Computed values

| Compound | Space group | System | Method | Remark | Energy of the lowest plasmon for the best-conducting or the mean polarisation [eV] |
|---|---|---|---|---|---|
| Hf2S | P63/mmc, no. 194 | - | r²SCAN, for the best-conducting or the mean polarisation | - | 20.41 |
| PdIn4 | Im-3m | - | r²SCAN, for the best-conducting or the mean polarisation | - | 11.62 |
| Sr2In5Al | P4/mmm | wavelength: 532, thickness: 10 | PBEsol, for the best-conducting or the mean polarisation | - | 11.30 |
| PdSrP | P63/mmc, no. 194 | - | r²SCAN+rVV10, for the best-conducting or the mean polarisation | - | 3.49 |
| ZnPdMg2 | Fm-3m, no. 225 | - | r²SCAN, for the best-conducting or the mean polarisation | - | 11.85 |
| Ni2PaBaP2 | P-3m1, no. 164 | wavelength: 633, thickness: 10 | r²SCAN, for the best-conducting or the mean polarisation | - | 13.21 |
| CuThCl | P-3m1 | - | r²SCAN, for the best-conducting or the mean polarisation | above a zero of ε1 at 1.48 eV that is too damped to count | 11.32 |
| TcReTi | P3m1, no. 156 | - | r²SCAN, for the best-conducting or the mean polarisation | above a zero of ε1 at 0.59 eV that is too damped to count | 15.58 |